According to RPBE//rev-vdW-DF2, the reaction Sc(cyclo[CCHCHCHCH])* → Sc* + cyclo[CCHCHCHCH]* on Al/Sc-terminated Al3Sc(111) (remark: this method puts whole depositions too far uphill) has a surface reaction energy ΔE, each adsorbate in its own cell of 1.36 eV.
At the r2SCAN+rVV10 level, the reaction [C2H3O]* + Ru(EtCp)2 → EtCp* + [C2H3O]Ru(EtCp)* (Ru(EtCp)2 = bis(ethylcyclopentadienyl)ruthenium) at a full inhibitor layer of acetic acid (bound by AcOH → C2H3O* + O* + ½ H2; 3.9 per nm²) on bare molybdenum(110) (1.54 nm² cell) (remark: not checked against measurements; an unconfirmed saddle; its electronic state is in doubt) shows an apparent activation energy relative to the separated reactants of 2.25 eV and a reaction barrier from the adsorbed state of 3.29 eV.
At the transition-state theory on ωB97M-V//r2SCAN+rVV10 level, the reaction O-H* + O-SiH2(NEt2)* → (O)2SiH2* + HNEt2 (later ligand exchange; following O-H* + SiH2(NEt2)2 → O-SiH2(NEt2)* + HNEt2; the grafted Si is bonded to one O of the surface) on OH-terminated α-Al2O3(0001) with a bridging-OH coverage of 15.3 per nm² (1.37 nm² cell) (remark: r2SCAN+rVV10 missed its lab check on barriers; a higher saddle may lie on the way) shows a log10 of the rate constant in s⁻¹ at 100 °C of 1.1, a log10 of the rate constant in s⁻¹ at 200 °C of 3.5, a log10 of the rate constant in s⁻¹ at 300 °C of 5.0 and a log10 of the rate constant in s⁻¹ at 400 °C of 6.0.
At the RPBE + dilute-defect thermodynamics level, interstitial Si in PtSi in Pnma (remark: not checked against measurements; the crystal distorts easily, so it may depend on the cell; a host atom left its site as it relaxed) shows an effective defect formation energy in the stoichiometric compound at low temperature of 3.92 eV.
At the rev-vdW-DF2 with spin-orbit coupling level, ZrSe2 on GaSe (antiparallel heterobilayer, AbbA BaC stacking) (sites lettered from the bottom, anions in capitals, strained to a common lattice) (remark: not checked against measurements) shows a VBM at Γ relative to the vacuum level above of -5.608 eV, a contribution of layer 1 from the bottom to the valence band maximum of 1 %, a contribution of layer 2 from the bottom to the valence band maximum of 99 %, a conduction band minimum at M relative to the top vacuum level of -5.341 eV, a share of the CBM partial charge density in layer 1 from the bottom of 1 % and a share of the CBM partial charge density in layer 2 from the bottom of 99 %.
According to rev-vdW-DF2//r2SCAN+rVV10, bare Ru(0001) following fluorine adsorption, 11.9 × 10¹⁴ cm⁻² F added (0.76 nm² cell) (remark: r2SCAN+rVV10 missed its lab check on level shifts) has an E_vac − EF of 7.36 eV and a Φ(modified) − Φ(unmodified) of 2.13 eV.
According to DD-RSH-CAM + a hydrogenic model with r2SCAN's band mass, an Ag-for-C substitution (AgC) in zinc blende SiC (remark: less sure for a partly filled d or f shell) has a (+/0) CTL above the VBM of 2.40 eV and a donor ionization energy (+/0) of 0.04 eV.
According to HSE06 on r2SCAN geometries, an H atom (of a hydroxyl; nearest O at 1.007 and 1.66 Å; its O has In at 2.22 Å (which has 6 O), In at 2.28 Å (5 O), In at 2.30 Å (5 O)) at interstitial H (charge +1; as a hydroxyl; nearest metals In at 2.7 Å, Ga at 2.7 Å, In at 2.7 Å, In at 2.8 Å and In at 2.9 Å) in amorphous oxide with a metal composition of In:Ga:Zn = 4:1:1 (remark: such values missed their lab check, which had only other elements; a learned potential made the glass) has a ²H NMR quadrupolar coupling parameter C_Q of 0.178 MHz and an EFG asymmetry parameter η of 0.04.
At the ωB97M-V//ωB97X-D3(BJ) level, gaseous CH3CHOH (remark: not checked against measurements; the ion is at best metastable) shows an adiabatic electron affinity Eea of -0.29 eV.
At the rev-vdW-DF2 level, a parallel bilayer of MoSe2 on WSe2 in AbA BcB stacking (sites lettered from the bottom, anions in capitals, strained to a common lattice, in an applied vertical field D/ε0, positive upward, atoms held fixed) (remark: not checked against measurements) shows a calculated Eg at -2 V/nm of 1.197 eV, a calculated Eg at -1 V/nm of 1.231 eV, a calculated Eg at -0.4 V/nm of 1.246 eV, a calculated Eg at 0 V/nm of 1.255 eV, a calculated Eg at 0.4 V/nm of 1.261 eV and a calculated Eg at 1 V/nm of 1.267 eV.
At the r2SCAN level, a Zn atom (bonded to 5 O; 3.41 Å from the defect) at interstitial H (charge -1; as H on metal; nearest metals Ga at 1.7 Å, Ga at 1.7 Å, Ga at 2.8 Å, Ga at 3.1 Å and Zn at 3.3 Å) in amorphous In-Ga-Zn oxide (In:Ga:Zn = 2:1:1) (remark: not checked against measurements; a learned potential made the glass; usually not the lowest form at this charge; without the cell's charged background, about 0.2 eV higher per unit of positive charge; with the core hole its sign may differ) shows an initial-state Zn 1s core-level shift (CLS) from the mean Zn binding energy in the defect-free film of 0.45 eV and an initial-state Zn 1s core-level shift (CLS) from the same atom's binding energy in the pristine structure of 0.16 eV.
According to HSE06+rVV10 on r2SCAN+rVV10 geometries, lone Cr atom on a substrate-free h-BN monolayer having a divacancy (remark: not checked against measurements; leaving the opening costs more) has a through-sheet diffusion barrier from where the atom lands of 0.19 eV.
According to harmonic transition-state theory on RPBE//rev-vdW-DF2, the H-transfer step from adsorbed CHCHCHCHC to the Co(0001) surface, CHCHCHCHC* → CCHCHCHC* + H* has a log10 of the forward rate coefficient in s⁻¹ at 200 °C of 11.5, a log10 of the forward rate coefficient in s⁻¹ at 300 °C of 11.9, a log10 of the forward rate coefficient in s⁻¹ at 400 °C of 12.2 and a log10 kb (s⁻¹ per site, unit coverages) at 300 °C of 5.6.
According to harmonic transition-state theory on RPBE//rev-vdW-DF2, the surface reaction AlH(CH3)2* + TiCl4* → AlH(CH3)2Cl* + TiCl3* on the Al-terminated γ-TiAl(110) surface (remark: a bond is so stretched that an adsorbate may be little more than its pieces; may include the slab's own magnetism) has a log10 kb (s⁻¹ per site, unit coverages) at 300 °C of 9.3.
According to scalar-relativistic r2SCAN, an isolated system of one neutral strontium atom and one neutral yttrium atom (lowest electronic state found, the interaction energy over the bare nuclei's repulsion) (remark: not checked against measurements) has a screening function at an interatomic distance of 2.2 Å of 0.000258, a screening function at an interatomic distance of 2.4 Å of 0.000129, a screening function at an interatomic distance of 2.6 Å of 5.54e-05, a screening function at an interatomic distance of 2.8 Å of -1.08e-05 and a screening function at an interatomic distance of 3 Å of -5.6e-05.
According to r2SCAN, Ni on Hf's site in monoclinic HfO2 in P21/c (net spin 2 μB at charge -2 and 1 μB at charge -3) (remark: from an extrapolated curve; such values missed their lab check) has a Franck–Condon shift dFC in charge state -3, from the geometry of charge state -2 of 1.50 eV.